{"compound": "rhombohedral K₂MgC₂O₆", "space_group": "R3̄m, #166", "system": "C-site Al (Al(C)), 1-in-8 replacement", "method": "TASK", "remark": "doubtful: the moment doesn't fit the electron count, so bands are partly filled on this k-mesh", "M_tot per cell [μ_B]": 0.798, "largest local magnetic moment (spin contribution) [μ_B]": 0.148}
{"compound": "monoclinic titanium trisulfide", "space_group": "P2₁/m, #11", "system": "S-site Ir (Ir(S)) (site 2 of 3), 1-in-24 replacement", "method": "r2SCAN+D3(BJ)", "M_tot per cell [μ_B]": 1, "largest local magnetic moment (spin contribution) [μ_B]": 0.563}
{"compound": "orthorhombic Al₄N₃P", "space_group": "Cmc2₁, #36", "system": "neutral N-site vacancy (V(N)) (site 1 of 2), 48-atom host supercell", "method": "GGA-PBEsol", "M_tot per cell [μ_B]": 1, "largest local magnetic moment (spin contribution) [μ_B]": 0.051}
{"compound": "trigonal In₅AlAs₆", "space_group": "P31m, #157", "system": "neutral In-site vacancy (V(In)) (site 1 of 2), 36-atom host supercell", "method": "r²SCAN", "remark": "doubtful: the moment doesn't fit the electron count, so bands are partly filled on this k-mesh", "M_tot per cell [μ_B]": 0.500, "largest local magnetic moment (spin contribution) [μ_B]": 0.081}
{"compound": "In2GaP3", "space_group": "R3", "system": "neutral Ga vacancy (site 1 of 2), 24-atom cell", "method": "PBEsol+D3(BJ)", "remark": "doubtful: the moment doesn't fit the electron count, so bands are partly filled on this k-mesh", "M_tot per cell [μ_B]": 1.297, "largest local magnetic moment (spin contribution) [μ_B]": 0.114}
{"compound": "triclinic TiGeSe₆", "space_group": "P1̄, #2", "system": "Ti-site vanadium, 1-in-4 replacement", "method": "rVV10", "M_tot per cell [μ_B]": 1, "largest local magnetic moment (spin contribution) [μ_B]": 1.026}
{"compound": "HfZrTiS₆", "system": "S-site Cl (Cl(S)) (next to 2 Hf and 1 Zr) in a sheet, Cl doping level: 3.33%", "method": "r2SCAN+rVV10", "M_tot per cell [μ_B]": 1, "largest local magnetic moment (spin contribution) [μ_B]": 0.338}
{"compound": "spinel Sc₂MnS₄", "system": "neutral Sc-site vacancy (V(Sc)), 28-atom host supercell", "method": "r2SCAN+rVV10", "remark": "not the ground state", "M_tot per cell [μ_B]": 17, "largest local magnetic moment (spin contribution) [μ_B]": 4.234}
{"compound": "monoclinic CuZrBr₆", "space_group": "C2, #5", "system": "neutral H interstitial defect (Hᵢ), 32-atom host supercell", "method": "BEEF-vdW", "remark": "doubtful: the moment doesn't fit the electron count, so bands are partly filled on this k-mesh", "M_tot per cell [μ_B]": 2.728, "largest local magnetic moment (spin contribution) [μ_B]": 0.393}
{"compound": "orthorhombic ordered AlP₀.₈₇₅As₀.₁₂₅", "space_group": "Amm2, #38", "system": "neutral P-site vacancy (V(P)) (site 2 of 5), 32-atom host supercell", "method": "LDA", "remark": "doubtful", "M_tot per cell [μ_B]": 0.999}
{"compound": "trigonal CdZn₅SeTe₅", "space_group": "P3m1, #156", "system": "Se-site Sb (Sb(Se)), 1-in-4 replacement", "method": "EV93", "remark": "doubtful: the moment doesn't fit the electron count, so bands are partly filled on this k-mesh", "M_tot per cell [μ_B]": 0.779, "largest local magnetic moment (spin contribution) [μ_B]": 0.176}
{"compound": "monoclinic AlSBr", "space_group": "C2/m, #12", "system": "Al-site Mg (Mg(Al)), 1-in-12 replacement", "method": "rVV10", "M_tot per cell [μ_B]": 1, "largest local magnetic moment (spin contribution) [μ_B]": 0.391}
{"compound": "SrLu2O4", "space_group": "Cmcm", "system": "In substituting for Sr, 1 in 4", "method": "r²SCAN", "M_tot per cell [μ_B]": 1, "largest local magnetic moment (spin contribution) [μ_B]": 0.190}
{"compound": "rhombohedral ordered BaSe₀.₅Te₀.₅", "space_group": "R3̄m, #166", "system": "Te-site Sb (Sb(Te)), 1-in-7 replacement", "method": "PBEsol+D3", "M_tot per cell [μ_B]": 1, "largest local magnetic moment (spin contribution) [μ_B]": 0.561}
{"compound": "monoclinic SnTaO₃", "space_group": "C2, #5", "system": "Sn-site In (In(Sn)) (site 2 of 2), 1-in-6 replacement", "method": "r²SCAN", "remark": "doubtful: the moment doesn't fit the electron count, so bands are partly filled on this k-mesh", "M_tot per cell [μ_B]": 0.772, "largest local magnetic moment (spin contribution) [μ_B]": 0.039}
{"compound": "wurtzite cadmium sulfide", "system": "Cd-site Cu (Cu(Cd)), 1-in-18 replacement", "method": "r2SCAN-L", "M_tot per cell [μ_B]": 1, "largest local magnetic moment (spin contribution) [μ_B]": 0.347}
{"compound": "monoclinic ordered Hf₀.₂₅Ti₀.₇₅O₂", "space_group": "Cm, #8", "system": "neutral O-site vacancy (V(O)) (site 1 of 8), 36-atom host supercell", "method": "r²SCAN", "remark": "doubtful: the moment doesn't fit the electron count, so bands are partly filled on this k-mesh", "M_tot per cell [μ_B]": 0.739, "largest local magnetic moment (spin contribution) [μ_B]": 0.199}
{"compound": "cubic RuPd₇", "space_group": "Fm3̄m, #225", "system": "Ru-site Mo (Mo(Ru)), 1-in-4 replacement", "method": "LDA", "remark": "doubtful: a missing or small moment may come from starting with too little spin, or none", "M_tot per cell [μ_B]": 0.008, "largest local magnetic moment (spin contribution) [μ_B]": 0.001}
{"compound": "ZrV2Te6", "system": "Bi substituting for Te (next to 2 V and 1 Zr) in a sheet, 1 in 18", "method": "GGA-PBEsol", "remark": "doubtful", "M_tot per cell [μ_B]": 4.567}
{"compound": "UOS", "space_group": "P4/nmm", "system": "Br substituting for S, 1 in 8", "method": "r²SCAN", "M_tot per cell [μ_B]": 17, "largest local magnetic moment (spin contribution) [μ_B]": 2.166}
{"compound": "monoclinic SrCuMnTe₃", "space_group": "P2₁/m, #11", "system": "neutral Mn-on-Cu antisite (Mn(Cu)), 24-atom host supercell", "method": "HISS", "M_tot per cell [μ_B]": 22, "largest local magnetic moment (spin contribution) [μ_B]": 4.532}
{"compound": "trigonal magnesium orthosilicate", "space_group": "P3̄m1, #164", "system": "Si-site Mn (Mn(Si)), 1-in-6 replacement", "method": "AM05", "M_tot per cell [μ_B]": 3, "largest local magnetic moment (spin contribution) [μ_B]": 2.555}
{"compound": "tetragonal MnBi₂S₄", "space_group": "I4₁/amd, #141", "system": "Bi-site Cd (Cd(Bi)), 1-in-8 replacement", "method": "HSE06", "remark": "doubtful", "M_tot per cell [μ_B]": 0.500, "largest local magnetic moment (spin contribution) [μ_B]": 4.358}
{"compound": "thortveitite-type indium disilicate", "system": "In-site Pt (Pt(In)), 1-in-6 replacement", "method": "GGA-PBEsol", "M_tot per cell [μ_B]": 1, "largest local magnetic moment (spin contribution) [μ_B]": 0.554}
{"compound": "trigonal SrCoO₆At", "space_group": "P312, #149", "system": "neutral H interstitial defect (Hᵢ), 27-atom host supercell", "method": "r²SCAN", "M_tot per cell [μ_B]": 1}
{"compound": "CaPdO3", "space_group": "P6322", "system": "neutral Ca interstitial, 30-atom cell", "method": "mBJ", "M_tot per cell [μ_B]": 2, "largest local magnetic moment (spin contribution) [μ_B]": 0.414}
{"compound": "rhombohedral NaCeSe₂", "space_group": "R3̄m, #166", "system": "neutral Na-site vacancy (V(Na)), 28-atom host supercell", "method": "r²SCAN", "M_tot per cell [μ_B]": 6.001, "largest local magnetic moment (spin contribution) [μ_B]": 0.903}
{"compound": "pyrochlore calcium pyroniobate", "system": "Nb-site Lu (Lu(Nb)), 1-in-8 replacement", "method": "r²SCAN", "remark": "doubtful", "M_tot per cell [μ_B]": 1.892, "largest local magnetic moment (spin contribution) [μ_B]": 0.354}
{"compound": "orthorhombic sodium chloride", "space_group": "Immm, #71", "system": "Cl-site Te (Te(Cl)), +0.75% biaxial strain in the (110) plane, 1/16 doping", "method": "WC", "M_tot per cell [μ_B]": 1, "largest local magnetic moment (spin contribution) [μ_B]": 0.338}
{"compound": "B1 strontium oxide", "system": "O-site Br (Br(O)), 1-in-16 replacement", "method": "PBEsol+D3(BJ)", "remark": "doubtful: the moment doesn't fit the electron count, so bands are partly filled on this k-mesh", "M_tot per cell [μ_B]": 0.777, "largest local magnetic moment (spin contribution) [μ_B]": 0.049}
{"compound": "orthorhombic MgV₄O₁₀", "space_group": "Amm2, #38", "system": "vanadium-site W (W(V)) (9-fold site), 1-in-12 replacement", "method": "MS0", "M_tot per cell [μ_B]": 7, "largest local magnetic moment (spin contribution) [μ_B]": 1.030}
{"compound": "rhombohedral CrAlF₆", "space_group": "R3̄, #148", "system": "neutral Al-site vacancy (V(Al)), 32-atom host supercell", "method": "GGA-PBEsol", "M_tot per cell [μ_B]": 9, "largest local magnetic moment (spin contribution) [μ_B]": 2.489}